* Mn at the Σ11 symmetric tilt grain boundary of bcc Mo with boundary plane (113) and tilt axis [11̄0], area per solute atom of 0.99 nm²: RPBE (remark: the same calculation in r2SCAN missed its lab check) impurity segregation energy from substitutional solution in bulk molybdenum, energetically most favourable site (negative if bound) -0.89 eV